monoclinic Nb₃ZrC₂ (space group Cm) was studied in DFT-PBEsol, where its energy of formation equals -0.6 eV per atom.

orthorhombic ordered InP₀.₂₅As₀.₇₅ (space group Pmm2) was studied in MACE-MPA-0+D3(BJ) (machine-learned potential), where its volume equals 28 Å³ per atom.

triclinic Cs₂Li₂SiO₄ (space group P-1) was studied in DFT-PBE, where its volume equals 17 Å³ per atom.

Within DFT-PBE, tetragonal CoNiAl₂ (space group P4/mmm) (-1.2% biaxial strain in the (100) plane) is found to have a density of states within about 0.2 eV of the Fermi level of 0.597 states/eV per atom and a mean Fermi velocity of 3.663 10⁵ m/s.